DFT results

Formula	Symmetry	Functional	Result
Sr3Pd2Cu	Pnma	r²SCAN	Bader partial charge averaged over Sr sites 1.26 e; Bader partial charge averaged over Pd sites -1.59 e; Bader partial charge averaged over Cu sites -0.60 e
BaMn2CmO5	P4/mmm	r²SCAN+U	calculated SOC-corrected band gap 0.00 eV
Ba2AuP3	Fmmm	r²SCAN+rVV10	N_5d(E_F) of Ba in states/(eV·Ba atom) 0.18; N_5d(E_F) of Au in states/(eV·Au atom) 0.11; N_3p(E_F) of P in states/(eV·P atom) 0.45
Ba4Nd2Cu2O9	#118	r²SCAN	hole effective mass along the c axis 0.37 mₑ
Y5AuZn2	#140	r²SCAN	imaginary part of the interband dielectric function at 0.5 eV 89; imaginary part of the interband dielectric function at 0.75 eV 51; imaginary part of the interband dielectric function at 1 eV 41; imaginary part of the interband dielectric function at 1.25 eV 36; imaginary part of the interband dielectric function at 1.5 eV 27; imaginary part of the interband dielectric function at 2 eV 12
Ba3Ag9In2	Immm	r²SCAN	Bader partial charge averaged over Ba sites 1.25 e; Bader partial charge averaged over Ag sites -0.44 e; Bader partial charge averaged over In sites 0.10 e
C8H2ClIN2S2Se2	#7	r²SCAN+rVV10	calculated spin-orbit-corrected direct band-gap energy 1.66 eV
Mn6AlP4	#187	r²SCAN	plasma frequency ω_p 1.60 eV; rms electron group velocity at E_F 1.60 ×10⁵ m/s; product of electrical resistivity ρ and carrier mean free path λ 34.5 ×10⁻¹⁶ Ω m²; smallest principal plasma frequency 1.47 eV; maximum plasma frequency 1.82 eV; ρλ along the most favorable axis 27.6 ×10⁻¹⁶ Ω m²
Ba2Pd12Bi7	#147	r²SCAN	Bader partial charge averaged over Ba sites 1.31 e; Bader partial charge averaged over Pd sites -0.39 e; Bader partial charge averaged over Bi sites 0.29 e
Sr5Zn2Bi5	#12	r²SCAN+rVV10	N_4d(E_F) of Sr in states/(eV·Sr atom) 0.33; N_3d(E_F) of Zn in states/(eV·Zn atom) 0.004; N_6s(E_F) of Bi in states/(eV·Bi atom) 0.022; N_6p(E_F) of Bi in states/(eV·Bi atom) 0.17
Ca2Cu3ZnGe4	P-4m2	r²SCAN	enthalpy of formation -0.39 eV per atom
La8Ge3SbTe4	#166	r²SCAN+rVV10	imaginary part of the interband dielectric function at 3 eV 8.7; imaginary part of the interband dielectric function at 5 eV 9.6